crystal & symmetry & method & static dielectric constant & experiment \\
\hline
Ca3Al2Si3O12 & Ia-3d & LDA & 8.8 & static permittivity = 8.53 (grossular, 298 K) \\
barium zinc diphosphate (BaZnP₂O₇) & P-1, #2 & r2SCAN & 8.8 & - \\